Q: What does DFT-r2SCAN give for tetragonal ordered CaNi2Sn1.5Ge0.5 [P-4m2]?
A: The mean Bader atomic volume of calcium is 14.0 Å³, the mean Bader atomic volume of nickel is 17.1 Å³, the mean Bader atomic volume of tin is 23.9 Å³ and the mean Bader atomic volume of germanium is 20.5 Å³.

Task: estimate the r2SCAN+rVV10 result for Ca2Zr2BiSb [P4mm].
Answer: mean Bader atomic volume of calcium 15.1 Å³, mean Bader atomic volume of zirconium 22.1 Å³, mean Bader atomic volume of bismuth 44.3 Å³ and mean Bader atomic volume of antimony 43.2 Å³

Q: What does r2SCAN+U give for monoclinic GeNaO5U [C2/c]?
A: The mean Bader atomic volume of sodium is 9.6 Å³, the mean Bader atomic volume of uranium is 15.4 Å³, the mean Bader atomic volume of germanium is 8.1 Å³ and the mean Bader atomic volume of oxygen is 17.0 Å³.

Q: What does r2SCAN+rVV10 give for cubic Na8Sb4Sn [Fd-3m]?
A: The mean Bader atomic volume of sodium is 11.6 Å³, the mean Bader atomic volume of tin is 27.3 Å³ and the mean Bader atomic volume of antimony is 66.2 Å³.

Task: estimate the DFT-r2SCAN result for cubic H6Li2Ni [Fm-3m].
Answer: mean Bader atomic volume of lithium 3.6 Å³, mean Bader atomic volume of nickel 11.8 Å³ and mean Bader atomic volume of hydrogen 7.6 Å³

Task: estimate the r2SCAN+rVV10 result for orthorhombic Cs2CuMnSe4 [Fddd].
Answer: mean Bader atomic volume of cesium 37.8 Å³, mean Bader atomic volume of copper 14.4 Å³, mean Bader atomic volume of manganese 11.8 Å³ and mean Bader atomic volume of selenium 36.4 Å³

Task: estimate the r2SCAN+rVV10 result for CaMgBi3 [Pbcm].
Answer: mean Bader atomic volume of calcium 15.4 Å³, mean Bader atomic volume of magnesium 8.0 Å³ and mean Bader atomic volume of bismuth 40.9 Å³

Task: estimate the DFT-r2SCAN result for Mg3AuZn2 [Cmmm].
Answer: mean Bader atomic volume of magnesium 6.1 Å³, mean Bader atomic volume of gold 33.0 Å³ and mean Bader atomic volume of zinc 26.5 Å³

Task: estimate the DFT-r2SCAN result for monoclinic GePt8Zn2 [C2/m].
Answer: mean Bader atomic volume of platinum 16.7 Å³, mean Bader atomic volume of zinc 10.0 Å³ and mean Bader atomic volume of germanium 11.4 Å³

Task: estimate the DFT-r2SCAN result for Ni2NbIn [Fm-3m].
Answer: mean Bader atomic volume of nickel 13.7 Å³, mean Bader atomic volume of niobium 14.2 Å³ and mean Bader atomic volume of indium 16.2 Å³

Q: What does DFT-r2SCAN give for orthorhombic AlCdF6Na [Pnma]?
A: The mean Bader atomic volume of sodium is 8.7 Å³, the mean Bader atomic volume of cadmium is 13.7 Å³, the mean Bader atomic volume of aluminum is 3.0 Å³ and the mean Bader atomic volume of fluorine is 14.4 Å³.

Task: estimate the DFT-r2SCAN result for orthorhombic CuIr2La2Si3 [Amm2].
Answer: mean Bader atomic volume of lanthanum 20.9 Å³, mean Bader atomic volume of iridium 21.4 Å³, mean Bader atomic volume of copper 17.9 Å³ and mean Bader atomic volume of silicon 16.0 Å³

Q: What does r2SCAN+U give for K4CoMo4O15 [P-1]?
A: The mean Bader atomic volume of potassium is 19.4 Å³, the mean Bader atomic volume of cobalt is 9.5 Å³, the mean Bader atomic volume of molybdenum is 10.3 Å³ and the mean Bader atomic volume of oxygen is 16.4 Å³.

Q: What does DFT-r2SCAN give for Cu14GaSi [Amm2]?
A: The mean Bader atomic volume of copper is 11.5 Å³, the mean Bader atomic volume of gallium is 12.2 Å³ and the mean Bader atomic volume of silicon is 13.5 Å³.

Task: estimate the DFT-r2SCAN result for rhombohedral AlCMn2 [R3m].
Answer: mean Bader atomic volume of manganese 11.3 Å³, mean Bader atomic volume of aluminum 13.3 Å³ and mean Bader atomic volume of carbon 9.1 Å³

Q: What does DFT-r2SCAN give for rhombohedral Ba2O6SrU [R-3]?
A: The mean Bader atomic volume of barium is 24.9 Å³, the mean Bader atomic volume of strontium is 16.2 Å³, the mean Bader atomic volume of uranium is 13.9 Å³ and the mean Bader atomic volume of oxygen is 15.7 Å³.

Q: What does DFT-r2SCAN give for tetragonal C2CrLa2 [P42/mnm]?
A: The mean Bader atomic volume of lanthanum is 22.2 Å³, the mean Bader atomic volume of chromium is 12.1 Å³ and the mean Bader atomic volume of carbon is 14.3 Å³.

Task: estimate the DFT-r2SCAN result for monoclinic Ga8InZn2 [Cm].
Answer: mean Bader atomic volume of zinc 16.1 Å³, mean Bader atomic volume of indium 24.2 Å³ and mean Bader atomic volume of gallium 19.0 Å³

Task: estimate the DFT-r2SCAN result for tetragonal NiP2RuSr [I-4m2].
Answer: mean Bader atomic volume of strontium 18.5 Å³, mean Bader atomic volume of nickel 12.1 Å³, mean Bader atomic volume of ruthenium 16.9 Å³ and mean Bader atomic volume of phosphorus 20.6 Å³

Task: estimate the DFT-r2SCAN result for tetragonal B4Ru4Y [I41/acd].
Answer: mean Bader atomic volume of yttrium 13.2 Å³, mean Bader atomic volume of ruthenium 14.8 Å³ and mean Bader atomic volume of boron 7.9 Å³

Task: estimate the DFT-r2SCAN result for CaY2Zn [P4mm].
Answer: mean Bader atomic volume of calcium 18.1 Å³, mean Bader atomic volume of yttrium 32.6 Å³ and mean Bader atomic volume of zinc 34.4 Å³

Q: What does DFT-r2SCAN give for rhombohedral F6IrSr [R-3]?
A: The mean Bader atomic volume of strontium is 17.9 Å³, the mean Bader atomic volume of iridium is 12.2 Å³ and the mean Bader atomic volume of fluorine is 16.1 Å³.

Q: What does DFT-r2SCAN give for Mn2Rh3Si [Cmmm]?
A: The mean Bader atomic volume of manganese is 10.3 Å³, the mean Bader atomic volume of rhodium is 16.7 Å³ and the mean Bader atomic volume of silicon is 10.5 Å³.

Task: estimate the DFT-r2SCAN result for Nb4SnC2N [P-6m2].
Answer: mean Bader atomic volume of niobium 12.5 Å³, mean Bader atomic volume of tin 23.9 Å³, mean Bader atomic volume of carbon 11.2 Å³ and mean Bader atomic volume of nitrogen 12.2 Å³